* Fe₄Mn₅O₁₂ in P1̄: r2SCAN+U electron effective mass 6.00 m0
* CuFe₂Li₃O₆ in C2/m: r2SCAN+U electron effective mass 4.30 m0